Calculated properties

Calculations on a-Si23B8Zn5.5O63.5 with r2SCAN+rVV10 (remark: a learned potential made the glass) yield a mean Born charge (B) of 2.22 e, a mean Born charge (O) of -1.62 e, a mean Born charge (Si) of 3.23 e and a mean Born charge (Zn) of 1.95 e. Calculations on a-Al24.7Si12.7O62.5 with r2SCAN+rVV10 (remark: a learned potential made the glass) yield a mean Born charge (Al) of 2.77 e, a mean Born charge (O) of -1.74 e and a mean Born charge (Si) of 3.17 e. With r2SCAN+rVV10, we obtain for amorphous Al48Hf42Si5Zr5 oxynitride with 33% N (remark: a learned potential made the glass) a mean Born charge (Al) of 2.89 e, a mean Born charge (Hf) of 4.58 e, a mean Born charge (N) of -2.76 e, a mean Born charge (O) of -2.28 e, a mean Born charge (Si) of 3.26 e and a mean Born charge (Zr) of 4.66 e. With r2SCAN+rVV10, we obtain for a-Zn38.1Ga9.5O52.4 (remark: a learned potential made the glass) a mean Born charge (Ga) of 2.81 e, a mean Born charge (O) of -2.01 e and a mean Born charge (Zn) of 2.08 e. With r2SCAN+rVV10, we obtain for a-Al16.1La11.8Y8.3Hf3.1O60.6 (remark: a learned potential made the glass) a mean Born charge (Al) of 2.70 e, a mean Born charge (Hf) of 4.57 e, a mean Born charge (La) of 4.02 e, a mean Born charge (O) of -2.25 e and a mean Born charge (Y) of 3.68 e. With r2SCAN+rVV10, we obtain for amorphous Si33Ge17S50 (remark: a learned potential made the glass) a mean Born charge (Ge) of 0.81 e, a mean Born charge (S) of -1.50 e and a mean Born charge (Si) of 1.83 e. With r2SCAN+rVV10, we obtain for a-Si35.8Sr6.8O15.5N41.9 (remark: a learned potential made the glass) a mean Born charge (N) of -2.32 e, a mean Born charge (O) of -2.00 e, a mean Born charge (Si) of 3.11 e and a mean Born charge (Sr) of 2.54 e. With r2SCAN+rVV10, we obtain for amorphous In78Ga22 oxide (remark: a learned potential made the glass) a mean Born charge (Ga) of 2.97 e, a mean Born charge (In) of 3.25 e and a mean Born charge (O) of -2.13 e. With r2SCAN+rVV10, we obtain for amorphous Zr54La31Hf15 oxide (remark: a learned potential made the glass) a mean Born charge (Hf) of 4.97 e, a mean Born charge (La) of 4.26 e, a mean Born charge (O) of -2.59 e and a mean Born charge (Zr) of 5.02 e. With r2SCAN+rVV10, we obtain for amorphous germanium-tellurium-selenium (31 at.% Ge, 37 at.% Te and 32 at.% Se) (remark: a learned potential made the glass) a mean Born charge (Ge) of 2.23 e, a mean Born charge (Se) of -1.57 e and a mean Born charge (Te) of -0.53 e. Calculations on a-Si26.7Y8O65.3 with r2SCAN+rVV10 (remark: a learned potential made the glass) yield a mean Born charge (O) of -1.75 e, a mean Born charge (Si) of 3.23 e and a mean Born charge (Y) of 3.52 e. With r2SCAN+rVV10, we obtain for a-Si21.7Al12.2Li2.9O63.2 (remark: a learned potential made the glass; the cells have voids) a mean Born charge (Al) of 2.69 e, a mean Born charge (Li) of 1.09 e, a mean Born charge (O) of -1.66 e and a mean Born charge (Si) of 3.17 e. With r2SCAN+rVV10, we obtain for a-Zn17.3Ga12.3Sn11.5O58.8 (remark: a learned potential made the glass) a mean Born charge (Ga) of 2.96 e, a mean Born charge (O) of -2.03 e, a mean Born charge (Sn) of 3.93 e and a mean Born charge (Zn) of 2.13 e. With r2SCAN+rVV10, we obtain for a-Si40.3Zr2.1O2.9N54.7 (remark: a learned potential made the glass) a mean Born charge (N) of -2.51 e, a mean Born charge (O) of -2.06 e, a mean Born charge (Si) of 3.32 e and a mean Born charge (Zr) of 4.56 e. With r2SCAN+rVV10, we obtain for amorphous La2Si2O7 (remark: a learned potential made the glass) a mean Born charge (La) of 4.03 e, a mean Born charge (O) of -2.06 e and a mean Born charge (Si) of 3.17 e. With r2SCAN+rVV10, we obtain for amorphous Si79Al21 oxynitride with 21% N (remark: a learned potential made the glass) a mean Born charge (Al) of 2.72 e, a mean Born charge (N) of -2.06 e, a mean Born charge (O) of -1.75 e and a mean Born charge (Si) of 3.22 e.